Computed values

1. triclinic Pd2Au8Al (space group #2): PBEsol density of states within about 0.4 eV of the Fermi level 0.366 states/eV per atom
2. NbPtAg3Pd (space group Pm): r²SCAN density of states within about 0.4 eV of the Fermi level 0.620 states/eV per atom, shear modulus (Hill average) 39.23 GPa, Young's modulus (Hill average) 108.5 GPa, energy of mixing from NbPtPd4 and NbPtAg4 in the Cmmm structure -20.76 meV/atom, Poisson's ratio (Hill average) 0.382, longitudinal speed of sound in a polycrystal 4.127 km/s
3. tetragonal NbRu2RhAl2 (space group #99): PBEsol density of states within about 0.4 eV of the Fermi level 0.508 states/eV per atom
4. tetragonal CoPt9Pd2 (space group #123), Ru_{Co} defect, substituted fraction x = 1/4: PBEsol (remark: not the ground state) density of states within about 0.4 eV of the Fermi level 1.429 states/eV per atom, spin polarisation near the Fermi level -10.22 %, largest spin moment on one atom 2.106 μB
5. cubic Ti6ZnBi (space group #200): r²SCAN density of states within about 0.4 eV of the Fermi level 1.312 states/eV per atom
6. tetragonal Ba2FeBiO6 (space group #139): PBEsol (remark: not the ground state) density of states within about 0.4 eV of the Fermi level 0.242 states/eV per atom, spin polarisation near the Fermi level -77.07 %, largest spin moment on one atom 2.411 μB
7. trigonal HfZrTaS6 (space group #149), neutral Hf_{i} defect, 27 atoms/cell: PBEsol density of states within about 0.4 eV of the Fermi level 0.395 states/eV per atom
8. Ta3Mo3CN5 (space group P2): OFR2 density of states within about 0.4 eV of the Fermi level 0.323 states/eV per atom
9. cubic PbAlO3 (space group #221): r2SCAN-L density of states within about 0.4 eV of the Fermi level 0.626 states/eV per atom
10. Ta4NbMo3 (space group Pmmm): HSE12 density of states within about 0.4 eV of the Fermi level 0.749 states/eV per atom
11. monoclinic ordered W0.5Mo4.5Ge3 (space group #5), Pb_{Mo} defect (6-fold site), substituted fraction x = 1/18: HSE06 density of states within about 0.4 eV of the Fermi level 0.540 states/eV per atom
12. D019 Fe3Sn (space group #194), Mg_{Sn} defect, substituted fraction x = 1/6: PBEsol density of states within about 0.4 eV of the Fermi level 0.732 states/eV per atom, spin polarisation near the Fermi level -23.31 %, largest spin moment on one atom 2.260 μB
13. tetragonal Ti5Se4 (space group #87): r²SCAN density of states within about 0.4 eV of the Fermi level 0.744 states/eV per atom
14. tetragonal Ag2GaSnSe4 (space group #82), Li_{Ag} defect (site 1 of 2), substituted fraction x = 1/10: r²SCAN density of states within about 0.4 eV of the Fermi level 0.277 states/eV per atom
15. monoclinic ordered Sn0.4Ge0.6 (space group #8), neutral Sn_{Ge} defect (site 2 of 6), 30 atoms/cell: r²SCAN density of states within about 0.4 eV of the Fermi level 0.047 states/eV per atom
16. tetragonal V4W5 (space group #139): vdW-DF2 density of states within about 0.4 eV of the Fermi level 0.805 states/eV per atom